First-principles data

TiSi3O8 (R-3m) (R-3m order with 50% unlike pairs) was studied in SevenNet-0+D3(BJ) (machine-learned potential), where its total energy with respect to the R3m configuration with 50% unlike-atom pairs equals -0.039 meV per atom.